DFT results

Pb2Sn2SeTe3 (P1, no. 1), Se-site Sb, substitution level 1/4 by optB88-vdW (remark: doubtful: it includes the strain energy of another functional's geometry) => substitution energy 1.4 eV
La2Rh4AgAs3 (lanthanum rhodium silver arsenide) (C222, no. 21), Rh-site Pd (site 2 of 3), substitution level 1/12 by PET-OMat-S (machine-learned potential) => substitution energy 0.2 eV
InGa5Al2N8 (P-4m2), P substituting for N (next to 1 Al and 3 Ga), 1 in 16 by PET-OMat-S (machine-learned potential) => substitution energy 1.9 eV
tetragonal PtS, Pt-site Sc, substitution level 1/16 by HSE06 (remark: doubtful: it includes the strain energy of another functional's geometry) => substitution energy -1.7 eV